Computed values

At the HSEsol level, ordered Ta0.5Nb0.5VO5 in Pm, No. 6 shows a theoretical band gap of 2.18 eV.

According to HSE06, a sheet of CuHFCl in R3m (2 layers) (remark: doubtful: the step to a band edge, which was taken from another method's bands, may not hold here) has a theoretical band gap of 0.00 eV.